Computed values

Y3Ga4Al4 [Immm, #71] was studied in r²SCAN, where its Y 4d contribution to N(EF) in states per eV per Y atom equals 0.63, its Ga 4s contribution to N(EF) in states per eV per Ga atom equals 0.047, its Ga 4p contribution to N(EF) in states per eV per Ga atom equals 0.18 and its Al 3p contribution to N(EF) in states per eV per Al atom equals 0.23. Within r2SCAN+rVV10, Ti3VTe8 [R-3m, #166] is found to have a Ti 3d contribution to N(EF) in states per eV per Ti atom of 0.55, a V 3d contribution to N(EF) in states per eV per V atom of 1.88, a Te 5s contribution to N(EF) in states per eV per Te atom of 0.004 and a Te 5p contribution to N(EF) in states per eV per Te atom of 0.20. Within r²SCAN, Y3AuGa3Ge2 [P-62m, #189] is found to have an Y 4d contribution to N(EF) in states per eV per Y atom of 0.67, an Au 5d contribution to N(EF) in states per eV per Au atom of 0.21, a Ga 4s contribution to N(EF) in states per eV per Ga atom of 0.11, a Ga 4p contribution to N(EF) in states per eV per Ga atom of 0.28, a Ge 4s contribution to N(EF) in states per eV per Ge atom of 0.041 and a Ge 4p contribution to N(EF) in states per eV per Ge atom of 0.28. Within r²SCAN, Ca2Au3Ga [Pmm2, #25] is found to have a Ca 3d contribution to N(EF) in states per eV per Ca atom of 0.43, an Au 5d contribution to N(EF) in states per eV per Au atom of 0.071, a Ga 4s contribution to N(EF) in states per eV per Ga atom of 0.063 and a Ga 4p contribution to N(EF) in states per eV per Ga atom of 1.00. Ti [Fmmm] was studied in r²SCAN, where its Ti 3d contribution to N(EF) in states per eV per Ti atom equals 0.91. Within r²SCAN, Y3MgZn8 [R3m, #160] is found to have an Y 4d contribution to N(EF) in states per eV per Y atom of 0.88 and a Zn 3d contribution to N(EF) in states per eV per Zn atom of 0.009. Within r²SCAN, YRhAs [P-62m, #189] is found to have an Y 4d contribution to N(EF) in states per eV per Y atom of 0.55, a Rh 4d contribution to N(EF) in states per eV per Rh atom of 0.95, an As 4s contribution to N(EF) in states per eV per As atom of 0.038 and an As 4p contribution to N(EF) in states per eV per As atom of 0.30. Y4Fe3Ga16 [P4/mmm] was studied in r²SCAN, where its Y 4d contribution to N(EF) in states per eV per Y atom equals 0.29, its Fe 3d contribution to N(EF) in states per eV per Fe atom equals 0.84, its Ga 4s contribution to N(EF) in states per eV per Ga atom equals 0.033 and its Ga 4p contribution to N(EF) in states per eV per Ga atom equals 0.16.